Simulation summary

Task: estimate the HSE06 hybrid DFT result for one Si atom replacing C in the vicinity of the SiO2/4H-SiC(1-100) interface (on the 4H-SiC side, 2.1 Å from interface 2, site with 4 Si nearest neighbors) (remark: one site in one model).
Answer: net spin moment (charge state +1) 1 μB, length of the Si atom's shortest bond, to C (charge state +1) 1.856 Å, intrinsic atomic orbital (IAO) charge of the Si atom (charge state +1) 0.82 e and largest Hirshfeld spin of one atom, on Si (charge state +1) 0.27 μB